* monoclinic HfO2 in P21/c, As on Hf's site, net spin 0 μB at charge +1 and 1 μB at charge 0: r2SCAN meta-GGA (remark: one charge is never the lowest (negative U); such barriers missed their lab check, and real ones can be far lower) Marcus barrier height for electron trapping at the defect with charge +1 0.09 eV